Calculated properties

According to vdW-DF, Ge2 Se1 Sn1 Te2 [P3m1] has an electron band mass of 0.26 m₀.
According to r2SCAN meta-GGA, the Ga_Sn defect (next to 2 C and 2 Ge) in C1 Ge2 Si2 Sn1 [P1] (1 of 6 replaced) has a lattice constant a of 3.704 Å, a unit-cell edge length b of 7.538 Å, a unit-cell parameter c of 8.538 Å, a mean distance between the dopant and its 4 nearest neighbours of 2.346 Å and a relative change in volume per atom of -1.575 %.